Computed values

At the PBEsol+D3(BJ) level, a neutral Te vacancy (site 1 of 3) in Sb2SSeTe (space group P1) (30-atom cell, from the pure elements) (remark: doubtful: it includes the strain energy of another functional's geometry) shows an energy of formation of 1.7 eV.

According to MACE-MPA-0 (machine-learned potential), a neutral Mg interstitial in hexagonal Mg₃RuRh₂Sn₃ (space group P6̄2m, #189) (relative to the pure elements, supercell of 27 atoms) has an energy of formation of 1.6 eV.

According to PET-OMat-S (machine-learned potential), the neutral Ga vacancy in rhombohedral Hf₂GaC (space group R3̄m, #166) (relative to the pure elements, supercell of 28 atoms) has an energy of formation of 2.2 eV.

At the PBEsol level, a neutral Li interstitial in In2Ga5Sb7 (space group P1) (28-atom cell, from the pure elements) (remark: doubtful) shows an energy of formation of -0.3 eV.

According to r²SCAN+rVV10, neutral H in an interstitial position in tetragonal Ba₂FeBiO₆ (space group I4/mmm, #139) (relative to the pure elements, supercell of 30 atoms) (remark: not the ground state; doubtful: it includes the strain energy of another functional's geometry) has an energy of formation of -0.6 eV.

According to PET-OMat-S (machine-learned potential), the neutral Mo vacancy in cubic MoNi₃ (space group Pm3̄n, #223) (32-atom supercell, Ni-rich conditions) has an energy of formation of 2.1 eV.

According to r²SCAN+D3(BJ), the neutral Mg vacancy in monoclinic CaMgF₄ (space group C2/c, #15) (relative to the pure elements, supercell of 24 atoms) (remark: doubtful: it includes the strain energy of another functional's geometry) has an energy of formation of 13.5 eV.

According to MACE-MPA-0 (machine-learned potential), the neutral As vacancy (site 2 of 2) in trigonal Ga₃PAsSb (space group P3m1, #156) (relative to the pure elements, supercell of 36 atoms) has an energy of formation of 1.9 eV.

At the PBEsol level, the neutral Ti vacancy (site 1 of 2) in orthorhombic Ti₃CrN₄ (space group Pmmm, #47) (relative to the pure elements, supercell of 32 atoms) shows an energy of formation of 3.9 eV.

According to MACE-MPA-0 (machine-learned potential), neutral Te on the Pb site (next to 3 Se and 3 Te) in rhombohedral Pb₄SSeTe₂ (space group R3̄m, #166) (relative to the pure elements, supercell of 32 atoms) has an energy of formation of 1.7 eV.

At the HSE06+D3(BJ) level, the neutral S vacancy in tetragonal V₂S (space group P4/nmm, #129) (24-atom supercell, V-rich conditions) (remark: doubtful: it includes the strain energy of another functional's geometry) shows an energy of formation of 1.5 eV.

At the PBEsol level, neutral B in an interstitial position in trigonal Zr₂TaNbN₄ (space group P3m1, #156) (relative to the pure elements, supercell of 32 atoms) shows an energy of formation of 4.2 eV.

At the r²SCAN+SOC level, the neutral Rh vacancy in tetragonal BaRhPtIn₂ (space group P4/nmm, #129) (relative to the pure elements, supercell of 30 atoms) (remark: doubtful: it includes the strain energy of another functional's geometry) shows an energy of formation of 0.7 eV.

At the HSE06 level, neutral B on the Al site (site 2 of 3) in trigonal Al₃BN₂P₂ (space group P3m1, #156) (relative to the pure elements, supercell of 32 atoms) (remark: doubtful: it includes the strain energy of another functional's geometry) shows an energy of formation of 3.9 eV.

At the WC level, neutral Ga on the P site (site 1 of 6) in orthorhombic InGa₃Al₂P₆ (space group Pmm2, #25) (relative to the pure elements, supercell of 24 atoms) (remark: doubtful: it includes the strain energy of another functional's geometry) shows an energy of formation of 2.6 eV.

At the PET-MAD-S 1.6 (machine-learned potential) level, neutral H in an interstitial position in rhombohedral CaIn₂SnO₆ (space group R3, #146) (relative to the pure elements, supercell of 30 atoms) shows an energy of formation of 0.8 eV.

According to N12, a neutral Zn-on-Cd antisite (site 2 of 2) in CdZnO2 (space group R3m) (32-atom cell, from the pure elements) (remark: doubtful: it includes the strain energy of another functional's geometry) has an energy of formation of -1.1 eV.

According to r2SCAN, a neutral In interstitial in Sc6In2N (space group Fm-3m) (36-atom cell, from the pure elements) has an energy of formation of 2.9 eV.

At the HSE06 level, a neutral Sr vacancy (12-fold site) in SrYO (space group P-1) (36-atom cell, from the pure elements) (remark: doubtful: it includes the strain energy of another functional's geometry) shows an energy of formation of 1.0 eV.

According to r²SCAN+rVV10, a neutral O vacancy in BaFeTeO6 (space group P312) (27-atom cell, from the pure elements) has an energy of formation of 1.4 eV.

According to PBEsol, the neutral Zr vacancy (site 4 of 4) in rhombohedral ScZr₄Ni₅Sn₅ (space group R3m, #160) (relative to the pure elements, supercell of 45 atoms) has an energy of formation of 4.9 eV.

According to optPBE-vdW, the neutral S vacancy (next to 2 Cu and 1 S) in triclinic AgCuS₆ (space group P1̄, #2) (relative to the pure elements, supercell of 32 atoms) (remark: doubtful: it includes the strain energy of another functional's geometry) has an energy of formation of 0.5 eV.

According to HSE06, a neutral Mg-on-Al antisite in Mg4Pt5Al (space group P4/mmm) (40-atom cell, from the pure elements) (remark: doubtful: it includes the strain energy of another functional's geometry) has an energy of formation of 0.4 eV.

At the MACE-MPA-0 (machine-learned potential) level, neutral S on the Se site (site 5 of 5) in monoclinic Nb₂W₂S₃Se₅ (space group Pm, #6) (relative to the pure elements, supercell of 24 atoms) (remark: doubtful: it includes the strain energy of another functional's geometry) shows an energy of formation of -0.3 eV.